DFT results

La2FeGeO6 (space group P-1) | r2SCAN+U | E_hull: 8 meV/atom | density: 6.89 g/cm^3
Pd5Au4Bi (space group P4/mmm) | r2SCAN | distance between the nearest palladium and gold atoms: 2.79 Å | distance between the nearest palladium and bismuth atoms: 2.89 Å